* Cs5KAsI3 (space group P4/nmm): r²SCAN enthalpy of formation -1.2 eV/atom
* triclinic AgCu3PO2 (space group P1, No. 1): r2SCAN+rVV10 enthalpy of formation -0.8 eV/atom
* triclinic SbSe3 (space group P-1, No. 2): r2SCAN+rVV10 enthalpy of formation -0.2 eV/atom
* tetragonal Mo4KO6 (space group P4/mbm, No. 127), no spin: r²SCAN enthalpy of formation -1.9 eV/atom